DFT results

According to r²SCAN, an In atom (bonded to 6 O; to 7 O without the defect; 2.37 Å from the defect) at an O vacancy (charge +2; the missing O was bonded to 2 In and 2 Ga; nearest metals Ga at 2.3 Å, Ga at 2.3 Å, In at 2.4 Å, In at 2.4 Å and In at 3.6 Å) in amorphous In-Ga oxide (In:Ga = 2:1) (remark: such values missed their lab check, which had only other elements; a learned potential made the glass) has a C_Q(¹¹⁵In) of 207 MHz and an asymmetry parameter η of the electric field gradient tensor of 0.64. At the HSE06 on r2SCAN geometries level, an In atom (bonded to 6 O at 2.06 to 2.61 Å) in non-crystalline In-Zn oxide of metal composition In:Zn = 1:2 (defect-free quenched configuration #6) (remark: such values missed their lab check, which had only other elements; a learned potential made the glass) shows a C_Q(¹¹⁵In) of -237 MHz. At the r²SCAN level, an In atom (bonded to 5 O at 2.06 to 2.17 Å) in a-In–Ga–Zn–O with cation ratio In:Ga:Zn = 10:1:1 (defect-free quenched configuration #7) (remark: such values missed their lab check, which had only other elements; a learned potential made the glass) shows a C_Q(¹¹⁵In) of 301 MHz and an asymmetry parameter η of the electric field gradient tensor of 0.34. At the r²SCAN level, an In atom (with a share of the trapped electrons; neighbours O at 2.16, 2.24, 2.26 and 2.27 Å; nearest metal In at 2.87 Å; 1.71 Å from the defect) at an O vacancy with one H 2.6 Å away (charge -1; as H on metal; the missing O was bonded to 3 In; the metals nearest to the vacant site are In at 1.7 Å, In at 1.8 Å, In at 2.3 Å, In at 3.1 Å and Ga at 3.4 Å) in a-In–Ga–Zn–O with cation ratio In:Ga:Zn = 2:1:1 (remark: such values missed their lab check, which had only other elements; a learned potential made the glass; it may ionize in a larger cell; metals trap two of the electrons, and in HSE06 such forms are almost never as stable as charge +1) shows a C_Q(¹¹⁵In) of -258 MHz and an asymmetry parameter η of the electric field gradient tensor of 0.21. At the HSE06 on r2SCAN geometries level, an In atom (bonded to 6 O; 3.90 Å from the defect) at an O vacancy (charge +2; the missing O was bonded to 1 In and 4 Zn; nearest metals Zn at 2.0 Å, Zn at 2.1 Å, Zn at 2.3 Å, In at 2.4 Å and Zn at 3.0 Å) in amorphous In-Zn oxide (In:Zn = 1:3) (remark: such values missed their lab check, which had only other elements; a learned potential made the glass; includes a lasting rearrangement of the glass) shows a C_Q(¹¹⁵In) of -146 MHz. According to LAK on r2SCAN geometries, an In atom (bonded to 5 O; 2.62 Å from the defect) at an O vacancy holding two H (charge +2; as one H on metal and a hydroxyl; the missing O was bonded to 3 In; nearest metals In at 1.9 Å, In at 2.2 Å, In at 2.7 Å, In at 3.1 Å and In at 3.3 Å) in non-crystalline In-Zn oxide of metal composition In:Zn = 5:1 (remark: such values missed their lab check, which had only other elements; a learned potential made the glass) has a C_Q(¹¹⁵In) of 251 MHz. At the r²SCAN level, an In atom (bonded to 6 O; 3.79 Å from the defect) at an O vacancy holding one H (charge +1; as H on metal; the missing O was bonded to 4 In; nearest metals In at 1.9 Å, In at 2.1 Å, In at 2.4 Å, In at 2.6 Å and In at 3.3 Å) in non-crystalline In-Zn oxide of metal composition In:Zn = 2:1 (remark: such values missed their lab check, which had only other elements; a learned potential made the glass) shows a C_Q(¹¹⁵In) of 205 MHz and an asymmetry parameter η of the electric field gradient tensor of 0.88. According to HSE06 on r2SCAN geometries, an In atom (bonded to 5 O and 1 H; to 6 O without the defect; 1.93 Å from the defect) at an O vacancy holding two H (charge 0; as two H on metals; the missing O was bonded to 2 In and 2 Zn; nearest metals In at 2.2 Å, In at 2.2 Å, Zn at 2.4 Å, Zn at 3.1 Å and Zn at 3.1 Å) in a-In–Ga–Zn–O with cation ratio In:Ga:Zn = 2:1:3 (remark: such values missed their lab check, which had only other elements; a learned potential made the glass) has a C_Q(¹¹⁵In) of -130 MHz. At the r²SCAN level, an In atom (bonded to 6 O; 3.82 Å from the defect) at an O vacancy (charge +2; the missing O was bonded to 3 In and 1 Zn; nearest metals In at 2.3 Å, In at 2.3 Å, Zn at 2.5 Å, In at 2.5 Å and Ga at 3.4 Å) in a-In–Ga–Zn–O with cation ratio In:Ga:Zn = 3:2:1 (remark: such values missed their lab check, which had only other elements; a learned potential made the glass; includes a lasting rearrangement of the glass) shows a C_Q(¹¹⁵In) of -104 MHz and an asymmetry parameter η of the electric field gradient tensor of 0.52. According to r²SCAN, an In atom (bonded to 6 O; to 5 O without the defect; 2.96 Å from the defect) at interstitial H (charge -1; as H on metal; nearest metals Ga at 1.6 Å, Ga at 1.8 Å, Ga at 2.8 Å, In at 3.0 Å and Ga at 3.2 Å) in amorphous In-Ga-Zn oxide (In:Ga:Zn = 1:2:1) (remark: such values missed their lab check, which had only other elements; a learned potential made the glass; usually not the lowest form at this charge; the sign means little, as η is near 1) has a C_Q(¹¹⁵In) of -240 MHz and an asymmetry parameter η of the electric field gradient tensor of 0.92. According to r²SCAN, an In atom (bonded to 5 O; to 4 O without the defect; 3.90 Å from the defect) at an O vacancy (charge 0; the missing O was bonded to 2 Ga and 1 Zn; nearest metals Ga at 0.9 Å, Ga at 2.0 Å, Zn at 2.2 Å, Zn at 2.9 Å and Ga at 3.2 Å) in amorphous In-Ga-Zn oxide (In:Ga:Zn = 2:3:1) (remark: such values missed their lab check, which had only other elements; a learned potential made the glass; includes a lasting rearrangement of the glass) has a C_Q(¹¹⁵In) of -269 MHz and an asymmetry parameter η of the electric field gradient tensor of 0.81. At the LAK on r2SCAN geometries level, an In atom (bonded to 5 O; to 6 O without the defect; 3.18 Å from the defect) at an O vacancy holding two H (charge +2; as one H on metal and a hydroxyl; the missing O was bonded to 3 In and 1 Zn; nearest metals Zn at 1.8 Å, In at 2.2 Å, In at 2.3 Å, In at 2.8 Å and In at 3.0 Å) in non-crystalline In-Zn oxide of metal composition In:Zn = 1:1 (remark: such values missed their lab check, which had only other elements; a learned potential made the glass) shows a C_Q(¹¹⁵In) of 172 MHz. According to LAK on r2SCAN geometries, an In atom (with a share of the trapped electrons; neighbours O at 2.13, 2.13 and 2.22 Å; nearest metal Ga at 2.95 Å; 1.57 Å from the defect) at an O vacancy (charge 0; the missing O was bonded to 2 In and 1 Ga; nearest metals In at 1.6 Å, Ga at 1.7 Å, In at 2.4 Å, Zn at 3.3 Å and In at 3.6 Å) in a-In–Ga–Zn–O with cation ratio In:Ga:Zn = 5:1:6 (remark: such values missed their lab check, which had only other elements; a learned potential made the glass; it may ionize in a larger cell) has a C_Q(¹¹⁵In) of 246 MHz and an asymmetry parameter η of the electric field gradient tensor of 0.50. According to HSE06 on r2SCAN geometries, an In atom (bonded to 5 O; 3.35 Å from the defect) at interstitial H (charge -1; as H on metal; nearest metals Zn at 1.6 Å, Ga at 1.8 Å, In at 3.1 Å, In at 3.3 Å and In at 3.3 Å) in a-In–Ga–Zn–O with cation ratio In:Ga:Zn = 3:1:1 (remark: such values missed their lab check, which had only other elements; a learned potential made the glass; usually not the lowest form at this charge) has a C_Q(¹¹⁵In) of 238 MHz. At the LAK on r2SCAN geometries level, an In atom (neighbours O at 2.14, 2.17, 2.18, 2.25 and 2.28 Å; H at 1.85 Å; nearest metal In at 3.21 Å; 1.85 Å from the defect) at interstitial H (charge -1; as H on metal; nearest metals In at 1.9 Å, In at 2.8 Å, In at 2.8 Å, In at 3.1 Å and In at 3.5 Å) in amorphous In2O3 (remark: such values missed their lab check, which had only other elements; a learned potential made the glass; usually not the lowest form at this charge; the sign means little, as η is near 1) shows a C_Q(¹¹⁵In) of 84 MHz and an asymmetry parameter η of the electric field gradient tensor of 0.91. According to r²SCAN, an In atom (bonded to 5 O; 2.86 Å from the defect) at interstitial H (charge +1; as a hydroxyl; nearest metals Ga at 2.2 Å, Ga at 2.4 Å, Ga at 2.5 Å, In at 2.9 Å and Ga at 3.3 Å) in non-crystalline In-Ga oxide of metal composition In:Ga = 1:2 (remark: such values missed their lab check, which had only other elements; a learned potential made the glass) has a C_Q(¹¹⁵In) of 132 MHz and an asymmetry parameter η of the electric field gradient tensor of 0.77. According to HSE06 on r2SCAN geometries, an In atom (bonded to 5 O at 2.05 to 2.41 Å) in amorphous In-Ga-Zn oxide (In:Ga:Zn = 5:1:3) (defect-free, quenched sample 6) (remark: such values missed their lab check, which had only other elements; a learned potential made the glass) has a C_Q(¹¹⁵In) of -260 MHz. At the HSE06 on r2SCAN geometries level, an In atom (bonded to 4 O and 1 H; to 5 O without the defect; 2.34 Å from the defect) at an O vacancy holding two H (charge +2; as one H on metal and a hydroxyl; the missing O was bonded to 2 In and 2 Zn; nearest metals Zn at 1.8 Å, In at 2.4 Å, In at 2.4 Å, Zn at 2.8 Å and Zn at 3.6 Å) in amorphous In-Zn oxide (In:Zn = 1:5) (remark: such values missed their lab check, which had only other elements; a learned potential made the glass) shows a C_Q(¹¹⁵In) of -255 MHz. According to r²SCAN, an In atom (bonded to 6 O at 2.08 to 2.29 Å) in non-crystalline In-Ga oxide of metal composition In:Ga = 3:1 (defect-free quenched configuration #5) (remark: such values missed their lab check, which had only other elements; a learned potential made the glass) has a C_Q(¹¹⁵In) of 296 MHz and an asymmetry parameter η of the electric field gradient tensor of 0.89. At the LAK on r2SCAN geometries level, an In atom (bonded to 7 O; 3.67 Å from the defect) at an O vacancy with one H 3.0 Å away (charge -1; as H on metal; the missing O was bonded to 1 In, 1 Ga and 1 Zn; the metals nearest to the vacant site are Zn at 1.6 Å, In at 2.0 Å, Ga at 2.5 Å, Zn at 3.1 Å and Zn at 3.5 Å) in melt-quenched amorphous InGaZnO₄ (quench rate 270 K/ps) (remark: such values missed their lab check, which had only other elements; a learned potential made the glass; it may ionize in a larger cell; metals trap two of the electrons, and in HSE06 such forms are almost never as stable as charge +1; includes a lasting rearrangement of the glass; the sign means little, as η is near 1) shows a C_Q(¹¹⁵In) of 105 MHz. According to LAK on r2SCAN geometries, an In atom (bonded to 5 O; 3.84 Å from the defect) at an O vacancy (charge +2; the missing O was bonded to 1 In and 2 Ga; nearest metals Ga at 1.8 Å, Ga at 2.3 Å, In at 2.5 Å, In at 3.1 Å and In at 3.4 Å) in non-crystalline In-Ga oxide of metal composition In:Ga = 1:1 (remark: such values missed their lab check, which had only other elements; a learned potential made the glass) has a C_Q(¹¹⁵In) of 408 MHz. At the r²SCAN level, an In atom (bonded to 5 O; 3.89 Å from the defect) at an O vacancy holding one H (charge +1; as H on metal; the missing O was bonded to 1 In and 2 Ga; nearest metals Ga at 2.0 Å, In at 2.1 Å, Ga at 2.2 Å, Ga at 3.1 Å and In at 3.6 Å) in a-In–Ga–Zn–O with cation ratio In:Ga:Zn = 1:4:1 (remark: such values missed their lab check, which had only other elements; a learned potential made the glass) shows a C_Q(¹¹⁵In) of -191 MHz and an asymmetry parameter η of the electric field gradient tensor of 0.62. At the r²SCAN level, an In atom (bonded to 5 O; 3.63 Å from the defect) at an O vacancy holding one H (charge +1; as H on metal; the missing O was bonded to 4 In; nearest metals In at 2.1 Å, In at 2.3 Å, In at 2.5 Å, In at 2.6 Å and Ga at 3.3 Å) in a-In–Ga–Zn–O with cation ratio In:Ga:Zn = 4:1:1 (remark: such values missed their lab check, which had only other elements; a learned potential made the glass; the sign means little, as η is near 1) shows a C_Q(¹¹⁵In) of 203 MHz and an asymmetry parameter η of the electric field gradient tensor of 0.91.